First-principles data

| Formula | Theory | Remark | Energy of the proposed path's top above the separately adsorbed reactants [eV] |
|---|---|---|---|
| reaction MoI4* + SiI3* → MoI3* + SiI4* on Mo/Si-terminated tetragonal MoSi2(110) | r²SCAN+rVV10//rev-vdW-DF2 | the same calculation in rev-vdW-DF2 missed its lab check; close to its periodic image, so may depend on the cell's size; no saddle was found on the path; the top lies below the separated reactants or products | 1.01 |